Compound	Space group	Theory	Remark	Result
Br6GeLi2Mg	R3	r²SCAN+rVV10	-	Bader partial charge averaged over Li sites 0.91 e; Bader partial charge averaged over Mg sites 1.71 e; Bader partial charge averaged over Ge sites 1.03 e; Bader partial charge averaged over Br sites -0.76 e
Au3RbS2	P-3m1	r²SCAN+rVV10	-	formation energy -0.47 eV per atom
SrMn(PO4)2	P-3	r²SCAN+U	-	mh* (ab plane) 3.8 m_0; hole effective mass along the c axis 6.2 m_0
NbPd6Bi	P4/mmm	r²SCAN	-	unscreened intraband plasma energy 3.73 eV; percentage of solar radiation absorbed by an opaque slab 38 %; visible transmittance T_vis at a film thickness of 10 nm 15 %; spectral width of the hyperbolic regime 0.00 eV; ⟨ε2^inter⟩ (800–2500 nm) 43
CoGeLi2O4	Pc	r²SCAN+U shifted to the HSE06 gap	-	n (λ = 589 nm, E nearly ⊥ ab) 1.77; index of refraction at 589 nm along a principal axis tilted 6° from a 1.79; refractive index along the b axis at 589 nm 1.79
AsIF3	Pc	r²SCAN+rVV10	-	Bader partial charge averaged over As sites 2.06 e; Bader partial charge averaged over I sites 0.04 e; Bader partial charge averaged over F sites -0.70 e
Li2P2Ra	I4/mmm	r²SCAN	-	ab-plane effective electron mass 0.32 m_0; c-axis electron effective mass 2.9 m_0
Ag3SiF8	C222	r²SCAN	-	silicon electric field gradient (Vzz) 2.02 ×10²¹ V/m²; quadrupole asymmetry parameter for silicon 0.08
K3PmHo2S6	C2/m	r²SCAN+rVV10	-	DOS effective mass md* of the conduction band 1.4 m_0; effective density of states in the conduction band at room temperature 4.1e+19 per cm³; energy separation to the next conduction band 0.47 eV; hole effective mass 0.88 m_0; density of states effective mass of holes 1.6 m_0; effective valence band density of states (300 K) 5.3e+19 per cm³
CuO6PtTe	C2/c	r²SCAN	-	electron band mass 3.80 m_0
Ca2MnO6Ru	P2_1/m	HSE06	-	computed smallest direct band-gap energy Eg,dir 1.05 eV
CaMnIn4Se8	R3m	r²SCAN+rVV10	-	B0 57 GPa
LiTl2CoF6	Immm	r²SCAN+U	-	n(F 2p) per atom summed over filled states 5.7; barycentre of the filled part of the F 2p band referenced to the valence band edge Ev -3.32 eV
GaIn5Mg2	Cmcm	r²SCAN	-	V/N 23.7 Å³ per atom
Al2Ir3Sc	P4/mmm	r²SCAN	-	DOS(EF) 0.30 per eV per atom
IrMgPtTi	I-4m2	r²SCAN	-	n(Ti 3d) per atom summed over filled states 2.9; centroid of the occupied Ti 3d PDOS (EF = 0) -2.90 eV; n(Ir 5d) per atom summed over filled states 8.2; centroid of the occupied Ir 5d PDOS (EF = 0) -3.13 eV; n(Pt 5d) per atom summed over filled states 9.0; centroid of the occupied Pt 5d PDOS (EF = 0) -4.24 eV
ZrAl	Pbcm	r²SCAN	-	Bader partial charge averaged over Zr sites 0.99 e; Bader partial charge averaged over Al sites -0.99 e
BrIO2Pr2	P4mm	HSE06	4f levels left out	computed VBM–CBM gap 4.89 eV
MgMn5O8	I-4m2	r²SCAN+U	-	DOS effective mass md* of the conduction band 2.0 m_0; effective density of states in the conduction band at room temperature 6.9e+19 per cm³; energy distance to the next-lowest conduction band with the same spin orientation 0.05 eV; ΔE from CBM to opposite-spin CBM 0.02 eV; hole effective mass 3.7 m_0; density of states effective mass of holes 5.3 m_0
C20H36I2N4NiO2	P-1	r²SCAN+rVV10	-	computed smallest direct band-gap energy Eg,dir 2.07 eV; computed band gap with SOC 2.01 eV
C16H10N4O4	P-1	r²SCAN+rVV10	-	effective mass mn* for electrons 3° away from [110] 3.5 m_0; effective mass mn* for electrons 11° away from [1−10] 44 m_0
Mg12ZnIn3	P4/mmm	r²SCAN	-	formation energy -0.08 eV per atom
La2NiO6Sn	P2_1/c	r²SCAN+U	-	C44 85.3 GPa; C55 71.3 GPa; C66 68.5 GPa; C15 0.8 GPa; C25 -1.7 GPa; C35 0.1 GPa
BaCuSn2	Cmcm	r²SCAN	-	N_5d(EF) of Ba in states/(eV·Ba atom) 0.46; N_3d(EF) of Cu in states/(eV·Cu atom) 0.15; N_5s(EF) of Sn in states/(eV·Sn atom) 0.047; N_5p(EF) of Sn in states/(eV·Sn atom) 0.48
MgCoAl5	P4/mmm	r²SCAN	-	V/N 15.9 Å³ per atom
Ge2P3Sc6Se	C2/m	r²SCAN	-	DOS(EF) 0.26 per eV per atom
CePS	Pnma	r²SCAN	-	phosphorus electric field gradient (Vzz) -11.1 ×10²¹ V/m²; quadrupole asymmetry parameter for phosphorus 0.66
CuGaLaPd	R3m	r²SCAN	-	n(La 5d) per atom summed over filled states 2.0; centroid of the occupied La 5d PDOS (EF = 0) -2.29 eV; n(La 4f) per atom summed over filled states 0.2; centroid of the occupied La 4f PDOS (EF = 0) -1.91 eV; n(Pd 4d) per atom summed over filled states 9.3; centroid of the occupied Pd 4d PDOS (EF = 0) -3.43 eV
SSc2Sn	R3m	r²SCAN	-	unscreened intraband plasma energy 4.15 eV; lowest unscreened intraband plasma energy over electric-field directions 3.22 eV; energy of the lowest-lying plasmon 16.71 eV; Q_LSP (−ε′/ε″) at 633 nm 0.14; percentage of solar radiation absorbed by an opaque slab 45 %; visible transmittance T_vis at a film thickness of 10 nm 27 %
double perovskite barium nickel tungstate	-	r²SCAN+U	-	average spin moment per Ni atom including induced moments 2 μ_B
CrO6SnY	Cc	r²SCAN+U	-	C46 -23.5 GPa
MnNa2NpSe4	P2/m	r²SCAN	-	electron m* (∥ b) 2.8 m_0; me* at 8° from a 11 m_0; electron effective mass me* at 8° from the (001) normal 26 m_0